Relaxed structures from a DFT study of these cases:
- a 2-atom Mg cluster on hydroxylated α-Al2O3(0001), with 15.3 bridging OH per nm²
- a single Mg adatom on hydroxylated α-Al2O3(0001), with 15.3 bridging OH per nm²
- a 3-atom Mg cluster on hydroxylated α-Al2O3(0001), with 15.3 bridging OH per nm²
- a 4-atom Mg cluster on hydroxylated α-Al2O3(0001), with 15.3 bridging OH per nm²
- a 5-atom Mg cluster on hydroxylated α-Al2O3(0001), with 15.3 bridging OH per nm²
- a 6-atom Mg cluster on hydroxylated α-Al2O3(0001), with 15.3 bridging OH per nm²

They can include metastable forms and reference structures, such as a clean host or a free molecule. Learned potentials proposed many of the starting structures, and made any amorphous part.

A slab (Al49H21Mg2O84), relaxed in PBEsol with the first 35 atoms held:
156
Lattice="12.5758 0 0 -6.2879 10.891 0 0 0 26" pbc="T T F"
Al 0.001 0 2
Al 8.085 1.556 2
Al 3.594 3.112 2
Al -0.897 4.668 2
Al 7.187 6.224 2
Al 2.696 7.78 2
Al -1.796 9.336 2
O 11.002 0.59 2.137
O 1.299 1.069 2.137
O 3.871 1.453 2.137
O 6.511 2.146 2.137
O 9.383 2.625 2.137
O -0.621 3.009 2.137
O 2.019 3.702 2.137
O 4.892 4.181 2.137
O 7.464 4.565 2.137
O -2.472 5.258 2.137
O 0.401 5.737 2.137
O 2.972 6.121 2.137
O 5.612 6.814 2.137
O -4.091 7.293 2.137
O -1.519 7.677 2.137
O 1.121 8.369 2.137
O 3.994 8.848 2.137
O 6.565 9.233 2.137
O -3.37 9.925 2.137
O -0.498 10.404 2.137
O 2.074 10.788 2.137
Al 5.39 1.038 3.002
Al 0.899 2.594 3.002
Al 8.984 4.149 3.002
Al 4.492 5.705 3.002
Al 0.001 7.261 3.002
Al -4.49 8.817 3.002
Al 3.594 10.373 3.002
Al 2.695 0.519 3.294
Al 10.781 2.075 3.293
Al 6.288 3.63 3.292
Al 1.796 5.186 3.294
Al -2.691 6.743 3.292
Al 5.389 8.301 3.292
Al 0.898 9.854 3.292
O 4.274 0.067 4.29
O 6.787 0.558 4.286
O 9.601 0.933 4.288
O -0.216 1.622 4.29
O 2.297 2.112 4.287
O 5.108 2.491 4.289
O 7.866 3.18 4.292
O 10.38 3.668 4.287
O 0.617 4.042 4.286
O 3.378 4.738 4.292
O 5.888 5.23 4.292
O 8.701 5.599 4.287
O -1.115 6.289 4.287
O 1.4 6.779 4.285
O 4.213 7.157 4.294
O 6.964 7.847 4.294
O -3.096 8.336 4.288
O -0.282 8.711 4.284
O 2.48 9.405 4.287
O 4.992 9.892 4.29
O -4.774 10.266 4.29
Al 7.19 6.225 5.148
Al 0.002 0.001 5.17
Al 8.086 1.552 5.164
Al 3.59 3.11 5.164
Al -0.894 4.665 5.17
Al 2.692 7.781 5.157
Al -1.793 9.332 5.168
Al 5.383 1.032 5.621
Al 0.896 2.593 5.629
Al 8.989 4.146 5.621
Al 4.483 5.711 5.627
Al -0.004 7.257 5.624
Al -4.488 8.823 5.626
Al 3.592 10.377 5.625
O 8.358 0.122 6.48
O 11.19 0.476 6.487
O 1.118 0.959 6.487
O 3.874 1.683 6.484
O 6.692 2.03 6.482
O 9.194 2.517 6.485
O -0.625 3.23 6.482
O 2.206 3.59 6.483
O 4.712 4.086 6.487
O 7.451 4.788 6.478
O -2.288 5.144 6.481
O 0.213 5.623 6.475
O 2.971 6.345 6.493
O 5.784 6.7 6.531
O 8.3 7.183 6.479
O -1.521 7.903 6.475
O 1.306 8.263 6.466
O 3.808 8.741 6.485
O 6.567 9.451 6.491
O -3.184 9.815 6.487
O -0.684 10.297 6.481
Al 2.704 0.517 7.426
Al 10.782 2.072 7.418
Al 6.283 3.614 7.376
Al 1.782 5.178 7.431
Al -2.669 6.744 7.416
Al 5.384 8.323 7.406
Al 0.895 9.852 7.41
Al 3.569 3.129 7.749
Al 7.212 6.229 7.71
Al 2.652 7.785 7.729
Al -0.009 0.034 7.761
Al 8.061 1.574 7.752
Al -0.92 4.684 7.761
Al -1.819 9.356 7.758
O 6.921 0.448 8.634
O 9.601 1.081 8.596
O 2.438 1.997 8.633
O 5.128 2.692 8.601
O 7.671 3.132 8.636
O 10.506 3.553 8.634
H 8.471 3.715 8.633
O 0.617 4.196 8.611
O 8.736 5.751 8.578
O -1.31 6.222 8.645
O 1.503 6.676 8.596
O -2.962 8.222 8.634
O -0.27 8.868 8.585
O 2.279 9.324 8.644
O 5.141 9.785 8.635
H 3.023 9.975 8.644
O -4.76 10.411 8.602
H 4.853 0.604 8.685
O -0.424 1.556 8.659
H 0.326 2.2 8.689
O 3.156 4.647 8.65
H 3.884 5.296 8.723
H -0.527 6.825 8.661
O 4.201 7.377 8.701
O 6.769 7.735 8.684
O -2.21 10.886 8.659
O 6.113 5.158 8.772
H 7.526 8.373 8.761
H 6.689 4.624 9.369
H 7.307 0.151 9.473
H 9.787 1.329 9.512
H 2.81 1.728 9.488
H 5.258 3 9.51
H -1.677 3.277 9.478
H 0.817 4.455 9.531
H 8.874 5.972 9.514
H 1.717 6.452 9.532
H -2.58 7.922 9.475
H 4.042 7.963 9.479
H -0.084 9.072 9.511
H 5.46 9.546 9.526
H -4.594 10.66 9.522
Mg 5.764 6.703 10.331
Mg 2.918 5.717 11.745

A slab (Al49H21Mg2O84), relaxed in rev-vdW-DF2 with the first 35 atoms held:
156
Lattice="12.5758 0 0 -6.2879 10.891 0 0 0 26" pbc="T T F"
Al 0.001 0 2
Al 8.085 1.556 2
Al 3.594 3.112 2
Al -0.897 4.668 2
Al 7.187 6.224 2
Al 2.696 7.78 2
Al -1.796 9.336 2
O 11.002 0.59 2.137
O 1.299 1.069 2.137
O 3.871 1.453 2.137
O 6.511 2.146 2.137
O 9.383 2.625 2.137
O -0.621 3.009 2.137
O 2.019 3.702 2.137
O 4.892 4.181 2.137
O 7.464 4.565 2.137
O -2.472 5.258 2.137
O 0.401 5.737 2.137
O 2.972 6.121 2.137
O 5.612 6.814 2.137
O -4.091 7.293 2.137
O -1.519 7.677 2.137
O 1.121 8.369 2.137
O 3.994 8.848 2.137
O 6.565 9.233 2.137
O -3.37 9.925 2.137
O -0.498 10.404 2.137
O 2.074 10.788 2.137
Al 5.39 1.038 3.002
Al 0.899 2.594 3.002
Al 8.984 4.149 3.002
Al 4.492 5.705 3.002
Al 0.001 7.261 3.002
Al -4.49 8.817 3.002
Al 3.594 10.373 3.002
Al 2.695 0.519 3.302
Al 10.781 2.075 3.302
Al 6.289 3.63 3.301
Al 1.796 5.186 3.302
Al -2.691 6.743 3.3
Al 5.389 8.301 3.301
Al 0.898 9.854 3.3
O 4.273 0.067 4.3
O 6.789 0.558 4.295
O 9.6 0.935 4.298
O -0.217 1.621 4.3
O 2.299 2.112 4.296
O 5.108 2.493 4.299
O 7.866 3.179 4.303
O 10.382 3.669 4.296
O 0.617 4.044 4.296
O 3.377 4.736 4.303
O 5.891 5.229 4.302
O 8.701 5.601 4.298
O -1.116 6.289 4.297
O 1.402 6.779 4.295
O 4.212 7.158 4.304
O 6.963 7.845 4.305
O -3.095 8.335 4.299
O -0.283 8.713 4.294
O 2.479 9.403 4.297
O 4.994 9.892 4.299
O -4.775 10.267 4.3
Al 0.002 0.001 5.184
Al 8.086 1.552 5.178
Al 3.59 3.11 5.179
Al -0.894 4.665 5.183
Al 7.191 6.224 5.164
Al 2.692 7.782 5.171
Al -1.794 9.333 5.182
Al 5.384 1.032 5.638
Al 0.896 2.593 5.646
Al 8.99 4.145 5.639
Al 4.485 5.711 5.644
Al -0.004 7.258 5.64
Al -4.489 8.823 5.643
Al 3.592 10.377 5.642
O 8.359 0.12 6.503
O 11.189 0.477 6.507
O 1.12 0.96 6.507
O 3.873 1.681 6.505
O 6.692 2.031 6.501
O 9.197 2.517 6.506
O -0.624 3.229 6.504
O 2.206 3.593 6.503
O 4.714 4.087 6.509
O 7.452 4.787 6.501
O -2.289 5.148 6.5
O 0.214 5.625 6.496
O 2.971 6.344 6.513
O 8.299 7.185 6.502
O -1.522 7.901 6.498
O 1.305 8.263 6.488
O 3.81 8.742 6.505
O 6.565 9.448 6.511
O -3.185 9.816 6.508
O -0.682 10.298 6.502
O 5.782 6.7 6.552
Al 10.784 2.072 7.444
Al 6.285 3.614 7.405
Al -2.672 6.744 7.443
Al 5.385 8.32 7.436
Al 0.896 9.851 7.436
Al 2.704 0.518 7.452
Al 1.785 5.179 7.454
Al 7.206 6.229 7.741
Al -0.008 0.033 7.786
Al 8.063 1.573 7.778
Al 3.571 3.131 7.776
Al -0.92 4.684 7.785
Al 2.656 7.787 7.754
Al -1.819 9.357 7.784
O 9.603 1.083 8.626
O 5.128 2.686 8.627
O 0.618 4.198 8.635
O 8.732 5.754 8.61
O 1.507 6.679 8.628
O -0.272 8.868 8.617
O -4.76 10.415 8.632
O 6.918 0.452 8.662
H 4.848 0.604 8.728
O -0.421 1.553 8.689
O 2.435 2.004 8.661
H 0.327 2.192 8.733
O 7.672 3.125 8.666
O 10.505 3.558 8.662
H 8.466 3.711 8.676
O 3.164 4.652 8.68
O -1.31 6.218 8.677
H -0.537 6.826 8.708
O 4.198 7.372 8.727
O 6.769 7.738 8.716
O -2.967 8.228 8.66
O 2.278 9.321 8.674
O 5.136 9.79 8.659
H 3.021 9.967 8.69
O -2.21 10.884 8.69
O 6.102 5.16 8.798
H 3.9 5.292 8.751
H 7.523 8.376 8.79
H 6.652 4.644 9.429
H 7.273 0.181 9.523
H 9.782 1.314 9.548
H 2.77 1.757 9.537
H 5.265 2.959 9.546
H -1.713 3.307 9.529
H 8.882 5.956 9.546
H 4.046 7.928 9.526
H -2.622 7.956 9.526
H -0.095 9.072 9.546
H 0.799 4.437 9.563
H 1.72 6.461 9.559
H 5.426 9.58 9.565
H -4.598 10.643 9.558
Mg 5.797 6.734 10.444
Mg 2.861 5.524 11.855

A slab (Al49H21Mg3O84), relaxed in r2SCAN+rVV10 with the first 35 atoms held:
157
Lattice="12.5758 0 0 -6.2879 10.891 0 0 0 26" pbc="T T F"
Al 0.001 0 2
Al 8.085 1.556 2
Al 3.594 3.112 2
Al -0.897 4.668 2
Al 7.187 6.224 2
Al 2.696 7.78 2
Al -1.796 9.336 2
O 11.002 0.59 2.137
O 1.299 1.069 2.137
O 3.871 1.453 2.137
O 6.511 2.146 2.137
O 9.383 2.625 2.137
O -0.621 3.009 2.137
O 2.019 3.702 2.137
O 4.892 4.181 2.137
O 7.464 4.565 2.137
O -2.472 5.258 2.137
O 0.401 5.737 2.137
O 2.972 6.121 2.137
O 5.612 6.814 2.137
O -4.091 7.293 2.137
O -1.519 7.677 2.137
O 1.121 8.369 2.137
O 3.994 8.848 2.137
O 6.565 9.233 2.137
O -3.37 9.925 2.137
O -0.498 10.404 2.137
O 2.074 10.788 2.137
Al 5.39 1.038 3.002
Al 0.899 2.594 3.002
Al 8.984 4.149 3.002
Al 4.492 5.705 3.002
Al 0.001 7.261 3.002
Al -4.49 8.817 3.002
Al 3.594 10.373 3.002
Al 2.695 0.521 3.278
Al 10.78 2.075 3.28
Al 6.289 3.63 3.278
Al 1.798 5.186 3.279
Al -2.695 6.742 3.277
Al 5.389 8.297 3.278
Al 0.9 9.856 3.277
O 4.275 0.066 4.276
O 6.792 0.564 4.274
O 9.599 0.935 4.276
O -0.213 1.62 4.283
O 2.297 2.114 4.279
O 5.105 2.489 4.277
O 7.872 3.179 4.28
O 10.383 3.677 4.28
O 0.615 4.044 4.28
O 3.376 4.729 4.28
O 5.889 5.225 4.273
O 8.7 5.605 4.282
O -1.115 6.287 4.284
O 1.397 6.782 4.277
O 4.205 7.154 4.275
O 6.971 7.844 4.279
O -3.091 8.339 4.277
O -0.286 8.71 4.274
O 2.479 9.4 4.276
O 4.994 9.894 4.276
O -4.777 10.267 4.281
Al 7.178 6.219 5.149
Al -1.795 9.338 5.137
Al 8.09 1.559 5.157
Al 3.595 3.109 5.16
Al -0.893 4.664 5.155
Al 2.696 7.779 5.153
Al 6.285 10.889 5.156
Al 5.397 1.048 5.608
Al 0.897 2.587 5.616
Al 8.979 4.151 5.615
Al 4.481 5.699 5.613
Al 0.004 7.26 5.602
Al -4.499 8.824 5.604
Al 3.593 10.375 5.608
O -0.664 10.3 6.445
O 8.37 0.129 6.459
O 11.191 0.475 6.464
O 1.119 0.949 6.477
O 3.873 1.675 6.461
O 6.7 2.04 6.466
O 9.205 2.525 6.469
O -0.624 3.232 6.468
O 2.2 3.582 6.471
O 4.703 4.073 6.47
O 7.464 4.796 6.464
O -2.289 5.156 6.485
O 0.205 5.632 6.477
O 2.961 6.339 6.462
O 5.792 6.698 6.459
O 8.295 7.204 6.471
O -1.514 7.898 6.468
O 1.302 8.259 6.46
O 3.799 8.739 6.455
O 6.561 9.446 6.473
O -3.181 9.81 6.471
Al 2.71 0.518 7.387
Al 10.787 2.066 7.404
Al 6.288 3.632 7.407
Al 1.8 5.175 7.399
Al -2.709 6.755 7.36
Al 5.354 8.281 7.387
Al 0.931 9.866 7.393
Al 12.559 0 7.726
Al 8.07 1.586 7.731
Al 3.57 3.124 7.737
Al -0.923 4.675 7.728
Al 7.162 6.244 7.719
Al 2.656 7.795 7.725
Al -1.744 9.376 7.687
H -0.438 6.784 8.52
O 6.935 0.453 8.589
O 9.611 1.109 8.569
O -0.41 1.523 8.624
O 2.437 1.975 8.602
O 5.112 2.654 8.57
O 7.663 3.104 8.626
O -2.045 3.566 8.618
O 0.614 4.214 8.571
O 3.156 4.647 8.628
O 6.039 5.117 8.602
O 8.716 5.826 8.576
O -1.268 6.269 8.637
O 1.509 6.67 8.586
O 4.183 7.308 8.561
O 6.69 7.739 8.628
O -0.241 8.89 8.565
O 2.284 9.325 8.612
O 5.123 9.776 8.591
H 3.047 9.926 8.648
O -4.751 10.362 8.602
O -2.202 10.872 8.595
H 4.819 0.619 8.661
H 0.342 2.137 8.663
H 8.415 3.717 8.677
H 3.904 5.267 8.67
O -2.835 8.246 8.654
H 7.263 8.504 8.747
H -3.639 8.773 8.78
H 7.238 0.2 9.466
H 9.773 1.318 9.489
H 2.75 1.728 9.48
H 5.282 2.841 9.494
H -1.706 3.308 9.48
H 0.807 4.393 9.492
H 6.37 4.874 9.471
H 8.742 6.049 9.523
H 1.809 6.445 9.471
H 4.385 7.513 9.474
H -0.12 9.166 9.485
H 5.384 9.562 9.493
H -4.655 10.669 9.516
Mg -1.901 7.362 10.358
Mg -2.235 10.209 11.667
Mg -4.537 8.147 11.885

A slab (Al49H21Mg3O84), relaxed in r2SCAN+rVV10 with the first 35 atoms held:
157
Lattice="12.5758 0 0 -6.2879 10.891 0 0 0 26" pbc="T T F"
Al 0.001 0 2
Al 8.085 1.556 2
Al 3.594 3.112 2
Al -0.897 4.668 2
Al 7.187 6.224 2
Al 2.696 7.78 2
Al -1.796 9.336 2
O 11.002 0.59 2.137
O 1.299 1.069 2.137
O 3.871 1.453 2.137
O 6.511 2.146 2.137
O 9.383 2.625 2.137
O -0.621 3.009 2.137
O 2.019 3.702 2.137
O 4.892 4.181 2.137
O 7.464 4.565 2.137
O -2.472 5.258 2.137
O 0.401 5.737 2.137
O 2.972 6.121 2.137
O 5.612 6.814 2.137
O -4.091 7.293 2.137
O -1.519 7.677 2.137
O 1.121 8.369 2.137
O 3.994 8.848 2.137
O 6.565 9.233 2.137
O -3.37 9.925 2.137
O -0.498 10.404 2.137
O 2.074 10.788 2.137
Al 5.39 1.038 3.002
Al 0.899 2.594 3.002
Al 8.984 4.149 3.002
Al 4.492 5.705 3.002
Al 0.001 7.261 3.002
Al -4.49 8.817 3.002
Al 3.594 10.373 3.002
Al 2.696 0.521 3.278
Al 10.78 2.075 3.279
Al 6.288 3.631 3.278
Al 1.798 5.186 3.278
Al -2.694 6.742 3.277
Al 5.389 8.297 3.278
Al 0.9 9.855 3.277
O 4.275 0.065 4.28
O 6.791 0.563 4.275
O 9.6 0.934 4.275
O -0.212 1.619 4.282
O 2.297 2.113 4.278
O 5.105 2.489 4.276
O 7.871 3.179 4.278
O 10.383 3.676 4.276
O 0.614 4.043 4.277
O 3.376 4.731 4.278
O 5.888 5.227 4.273
O 8.698 5.606 4.281
O -1.115 6.29 4.281
O 1.397 6.783 4.275
O 4.205 7.155 4.276
O 6.972 7.844 4.282
O -3.091 8.341 4.282
O -0.287 8.711 4.276
O 2.48 9.4 4.275
O 4.995 9.893 4.277
O -4.775 10.266 4.283
Al -1.794 9.338 5.145
Al 8.091 1.559 5.154
Al 3.594 3.111 5.155
Al -0.894 4.664 5.15
Al 7.178 6.218 5.152
Al 2.695 7.778 5.152
Al 6.286 10.889 5.154
Al 5.397 1.048 5.607
Al 0.897 2.589 5.615
Al 8.98 4.151 5.612
Al 4.481 5.703 5.613
Al 0.005 7.259 5.603
Al -4.497 8.824 5.606
Al 3.594 10.374 5.607
O 8.37 0.128 6.458
O 11.191 0.475 6.462
O 1.122 0.951 6.476
O 3.876 1.677 6.46
O 6.699 2.04 6.464
O 9.202 2.524 6.466
O -0.627 3.227 6.462
O 2.202 3.582 6.466
O 4.706 4.075 6.465
O 7.461 4.798 6.458
O -2.285 5.154 6.469
O 0.206 5.628 6.467
O 2.959 6.34 6.459
O 5.793 6.7 6.463
O 8.297 7.208 6.481
O -1.516 7.905 6.476
O 1.302 8.264 6.454
O 3.799 8.739 6.455
O 6.565 9.447 6.479
O -3.183 9.809 6.483
O -0.668 10.302 6.454
Al 2.716 0.523 7.382
Al 10.784 2.065 7.406
Al 6.292 3.635 7.398
Al 1.797 5.176 7.405
Al -2.702 6.749 7.353
Al 5.353 8.282 7.388
Al 0.93 9.865 7.387
Al 12.557 0.005 7.718
Al 8.069 1.584 7.727
Al 3.573 3.134 7.727
Al -0.918 4.668 7.719
Al 7.161 6.251 7.728
Al 2.653 7.792 7.724
Al -1.748 9.382 7.708
O 8.724 5.829 8.549
H -0.441 6.779 8.51
O 6.939 0.451 8.594
O 9.606 1.115 8.577
O -0.41 1.522 8.621
O 2.442 1.981 8.601
O 5.112 2.659 8.57
O 7.663 3.105 8.618
O -2.048 3.567 8.605
O 0.614 4.213 8.563
O 3.158 4.647 8.62
O 6.048 5.116 8.609
O -1.275 6.266 8.608
O 1.498 6.673 8.565
O 4.182 7.307 8.556
O 6.686 7.745 8.643
O -0.238 8.891 8.568
O 2.282 9.324 8.612
O 5.116 9.781 8.581
H 3.043 9.927 8.647
O -4.758 10.371 8.616
O -2.209 10.881 8.608
H 4.816 0.623 8.67
H 0.326 2.154 8.669
H 8.429 3.701 8.659
H 3.895 5.278 8.672
O -2.828 8.256 8.705
H 7.278 8.498 8.734
H -3.625 8.789 8.841
H 7.284 0.195 9.454
H 9.759 1.367 9.49
H 2.805 1.75 9.46
H 5.279 2.898 9.483
H -1.739 3.333 9.49
H 0.785 4.367 9.499
H 6.399 4.861 9.467
H 8.826 5.842 9.517
H 1.701 6.467 9.486
H 4.364 7.49 9.478
H -0.043 9.123 9.481
H 5.363 9.558 9.481
H -4.664 10.767 9.488
Mg -1.952 7.301 10.348
Mg -2.647 4.698 11.974
Mg 0.174 5.835 12.101

A slab (Al49H21Mg3O84), relaxed in r2SCAN+rVV10 with the first 35 atoms held:
157
Lattice="12.5758 0 0 -6.2879 10.891 0 0 0 26" pbc="T T F"
Al 0.001 0 2
Al 8.085 1.556 2
Al 3.594 3.112 2
Al -0.897 4.668 2
Al 7.187 6.224 2
Al 2.696 7.78 2
Al -1.796 9.336 2
O 11.002 0.59 2.137
O 1.299 1.069 2.137
O 3.871 1.453 2.137
O 6.511 2.146 2.137
O 9.383 2.625 2.137
O -0.621 3.009 2.137
O 2.019 3.702 2.137
O 4.892 4.181 2.137
O 7.464 4.565 2.137
O -2.472 5.258 2.137
O 0.401 5.737 2.137
O 2.972 6.121 2.137
O 5.612 6.814 2.137
O -4.091 7.293 2.137
O -1.519 7.677 2.137
O 1.121 8.369 2.137
O 3.994 8.848 2.137
O 6.565 9.233 2.137
O -3.37 9.925 2.137
O -0.498 10.404 2.137
O 2.074 10.788 2.137
Al 5.39 1.038 3.002
Al 0.899 2.594 3.002
Al 8.984 4.149 3.002
Al 4.492 5.705 3.002
Al 0.001 7.261 3.002
Al -4.49 8.817 3.002
Al 3.594 10.373 3.002
Al 2.696 0.519 3.278
Al 10.78 2.073 3.277
Al 6.288 3.63 3.279
Al 1.8 5.188 3.277
Al -2.695 6.745 3.276
Al 5.389 8.299 3.278
Al 0.898 9.854 3.279
O 4.278 0.065 4.276
O 6.79 0.56 4.276
O 9.596 0.936 4.279
O -0.217 1.622 4.281
O 2.297 2.116 4.274
O 5.107 2.488 4.276
O 7.871 3.179 4.284
O 10.381 3.677 4.282
O 0.613 4.043 4.275
O 3.38 4.731 4.276
O 5.895 5.225 4.276
O 8.7 5.6 4.284
O -1.12 6.287 4.279
O 1.398 6.782 4.276
O 4.207 7.155 4.275
O 6.972 7.845 4.278
O -3.092 8.338 4.277
O -0.286 8.71 4.275
O 2.48 9.4 4.278
O 4.992 9.896 4.274
O -4.777 10.268 4.275
Al -0.893 4.671 5.133
Al 7.183 6.224 5.145
Al 8.082 1.552 5.157
Al 3.597 3.109 5.155
Al 2.698 7.777 5.158
Al -1.795 9.337 5.153
Al -6.287 10.887 5.152
Al 5.388 1.036 5.614
Al 0.904 2.59 5.608
Al 8.977 4.152 5.611
Al 4.486 5.702 5.611
Al 0.007 7.269 5.608
Al -4.493 8.824 5.61
Al 3.586 10.365 5.609
O 8.365 0.125 6.468
O 11.182 0.472 6.461
O 1.108 0.962 6.464
O 3.869 1.677 6.46
O 6.697 2.034 6.467
O 9.2 2.533 6.478
O -0.639 3.23 6.46
O 2.204 3.591 6.457
O 4.71 4.073 6.461
O 7.473 4.788 6.486
O -2.307 5.145 6.514
O 0.213 5.627 6.452
O 2.971 6.344 6.46
O 5.798 6.699 6.458
O 8.3 7.182 6.466
O -1.515 7.896 6.458
O 1.309 8.259 6.462
O 3.81 8.74 6.462
O 6.563 9.455 6.463
O -3.182 9.817 6.456
O -0.679 10.296 6.465
Al 2.697 0.517 7.396
Al 10.773 2.053 7.355
Al 6.278 3.621 7.403
Al 1.82 5.188 7.406
Al -2.693 6.778 7.367
Al 5.386 8.297 7.395
Al 0.906 9.847 7.409
Al 12.554 0.02 7.728
Al 8.058 1.565 7.732
Al 3.568 3.128 7.725
Al -0.866 4.674 7.675
Al 7.152 6.231 7.703
Al 2.674 7.795 7.733
Al -1.803 9.372 7.727
O 0.645 4.21 8.54
O 6.934 0.437 8.603
O 9.618 1.152 8.57
O -0.427 1.572 8.599
O 2.427 2.003 8.59
H 0.354 2.154 8.618
O 5.105 2.651 8.568
O 7.638 3.079 8.635
O 3.179 4.651 8.615
O 6.04 5.112 8.605
O -1.318 6.186 8.625
O 1.528 6.67 8.582
O 4.22 7.323 8.56
O 6.773 7.762 8.608
O -2.946 8.237 8.564
H 7.501 8.408 8.618
O -0.275 8.87 8.563
O 2.278 9.319 8.621
O 5.134 9.786 8.601
O -4.773 10.437 8.565
O -2.227 10.883 8.619
H 4.804 0.615 8.673
O -1.984 3.634 8.748
H 8.383 3.687 8.701
H 3.928 5.267 8.666
O 8.69 5.852 8.724
H -0.581 6.823 8.718
H 3.038 9.921 8.666
H -1.442 3.133 9.383
H 8.518 6.502 9.434
H 7.241 0.176 9.475
H 9.769 1.372 9.49
H 2.744 1.761 9.464
H 5.268 2.88 9.484
H 0.78 4.385 9.481
H 6.384 4.871 9.469
H 1.769 6.443 9.488
H 4.373 7.515 9.486
H -2.715 8.076 9.496
H -0.129 9.035 9.499
H 5.47 9.525 9.463
H -4.577 10.62 9.485
Mg -2.359 5.205 10.187
Mg 0.13 5.461 12.124
Mg -1.855 7.714 12.1

A slab (Al49H21Mg3O84), relaxed in r2SCAN+rVV10 with the first 35 atoms held:
157
Lattice="12.5758 0 0 -6.2879 10.891 0 0 0 26" pbc="T T F"
Al 0.001 0 2
Al 8.085 1.556 2
Al 3.594 3.112 2
Al -0.897 4.668 2
Al 7.187 6.224 2
Al 2.696 7.78 2
Al -1.796 9.336 2
O 11.002 0.59 2.137
O 1.299 1.069 2.137
O 3.871 1.453 2.137
O 6.511 2.146 2.137
O 9.383 2.625 2.137
O -0.621 3.009 2.137
O 2.019 3.702 2.137
O 4.892 4.181 2.137
O 7.464 4.565 2.137
O -2.472 5.258 2.137
O 0.401 5.737 2.137
O 2.972 6.121 2.137
O 5.612 6.814 2.137
O -4.091 7.293 2.137
O -1.519 7.677 2.137
O 1.121 8.369 2.137
O 3.994 8.848 2.137
O 6.565 9.233 2.137
O -3.37 9.925 2.137
O -0.498 10.404 2.137
O 2.074 10.788 2.137
Al 5.39 1.038 3.002
Al 0.899 2.594 3.002
Al 8.984 4.149 3.002
Al 4.492 5.705 3.002
Al 0.001 7.261 3.002
Al -4.49 8.817 3.002
Al 3.594 10.373 3.002
Al 2.695 0.518 3.282
Al 10.779 2.073 3.281
Al 6.29 3.63 3.282
Al 1.799 5.187 3.279
Al -2.695 6.743 3.28
Al 5.39 8.299 3.282
Al 0.899 9.855 3.281
O 4.275 0.067 4.281
O 6.788 0.559 4.279
O 9.598 0.933 4.278
O -0.214 1.621 4.279
O 2.298 2.118 4.281
O 5.107 2.49 4.281
O 7.869 3.178 4.282
O 10.381 3.674 4.277
O 0.619 4.045 4.279
O 3.378 4.731 4.283
O 5.89 5.225 4.281
O 8.7 5.6 4.282
O -1.116 6.289 4.277
O 1.399 6.781 4.278
O 4.206 7.154 4.28
O 6.97 7.844 4.28
O -3.092 8.337 4.28
O -0.288 8.71 4.28
O 2.48 9.401 4.277
O 4.993 9.893 4.277
O -4.775 10.268 4.279
Al 3.597 3.11 5.149
Al -0.896 4.667 5.135
Al 8.088 1.554 5.156
Al 7.187 6.222 5.154
Al 2.695 7.781 5.15
Al -1.799 9.336 5.155
Al -6.288 10.889 5.153
Al 5.391 1.036 5.615
Al 0.899 2.591 5.613
Al 8.979 4.149 5.615
Al 4.492 5.705 5.612
Al -0.002 7.268 5.606
Al -4.496 8.819 5.613
Al 3.592 10.371 5.613
O -0.632 3.23 6.447
O 8.363 0.121 6.464
O 11.186 0.475 6.462
O 1.117 0.963 6.464
O 3.867 1.675 6.463
O 6.697 2.033 6.468
O 9.198 2.519 6.467
O 2.211 3.598 6.48
O 4.702 4.077 6.483
O 7.464 4.789 6.47
O -2.29 5.157 6.479
O 0.202 5.63 6.455
O 2.971 6.332 6.472
O 5.796 6.699 6.469
O 8.296 7.187 6.466
O -1.52 7.886 6.479
O 1.31 8.263 6.45
O 3.81 8.736 6.463
O 6.564 9.454 6.465
O -3.185 9.81 6.467
O -0.684 10.293 6.466
Al 2.694 0.511 7.399
Al 10.778 2.065 7.397
Al 6.3 3.627 7.4
Al 1.784 5.195 7.375
Al -2.714 6.746 7.393
Al 5.393 8.295 7.401
Al 0.905 9.852 7.392
Al 12.553 0.014 7.724
Al 8.067 1.572 7.733
Al 3.588 3.11 7.716
Al -0.92 4.66 7.687
Al 7.162 6.242 7.728
Al 2.682 7.805 7.721
Al -1.812 9.357 7.728
O 0.631 4.202 8.526
O 1.524 6.676 8.538
H -0.533 6.855 8.534
O 6.933 0.441 8.604
O 9.607 1.105 8.574
O -0.425 1.54 8.606
O 2.447 2.012 8.608
O 5.123 2.649 8.563
O 7.662 3.095 8.628
O -2.045 3.568 8.598
O 6.034 5.113 8.609
H 3.957 5.28 8.626
O 8.712 5.781 8.584
O 4.214 7.312 8.567
O 6.763 7.763 8.626
O -2.942 8.22 8.596
O -0.272 8.87 8.563
O 2.271 9.317 8.622
O 5.131 9.777 8.599
O -4.771 10.442 8.577
O -2.222 10.874 8.624
H 4.819 0.597 8.66
H 0.329 2.149 8.65
H 8.419 3.703 8.674
O 3.206 4.651 8.69
O -1.253 6.202 8.676
H 7.506 8.389 8.656
H 3.022 9.934 8.664
H 7.285 0.171 9.456
H 9.793 1.327 9.488
H 2.756 1.741 9.478
H 5.321 2.8 9.489
H -1.741 3.319 9.482
H 0.694 4.378 9.479
H 6.377 4.847 9.467
H 8.812 6.049 9.5
H 1.594 6.569 9.502
H 4.357 7.533 9.489
H -2.67 8.03 9.498
H -0.101 9.072 9.485
H 5.464 9.53 9.465
H -4.628 10.694 9.491
Mg 2.704 4.614 10.778
Mg -0.83 5.898 10.84
Mg 0.148 3.018 11.886
